Simulation summary

Within optB88-vdW//rev-vdW-DF2, AlHI2(a) → AlHI(a) + I(a) on the Mo(110) facet (remark: this method puts whole depositions too far uphill; a bond is so stretched that an adsorbate may be little more than its pieces; an adsorbate has partly split) is found to have a ΔE of reaction with adsorbates at infinite separation of -0.18 eV.
The etch step (*O)3Si(CH3) + HF(g) + NH3(g) → (*O)3SiF + CH4(g) + NH3(g) (HF replacing CH3, with NH3 as the proton's relay) on amorphous SiO2 with a surface Si-CH3 density of 4.1 nm⁻² (at the Si atom initially coordinated to three O at 1.62, 1.64 and 1.67 Å and one C at 1.85 Å, breaking the 1.85 Å bond, 1.45 nm² supercell) was studied in RPBE//r2SCAN+rVV10 (remark: not checked against measurements; may include the release of crowding strain; one patch of a glass that a learned potential made; one site of one small amorphous model), where its energy of the separated products relative to the separated reactants equals -1.66 eV, its ΔE_rxn from isolated reactants to adsorbed products (before desorption) equals -1.61 eV and its desorption energy E_des of both gas-phase products equals -0.05 eV.
RuH(PF2)2(ads) → RuH(PF2)(ads) + PF2(ads) on Ru(0001) was studied in rev-vdW-DF2 (remark: this method puts whole depositions too far uphill), where its ΔE of reaction with adsorbates at infinite separation equals -0.02 eV.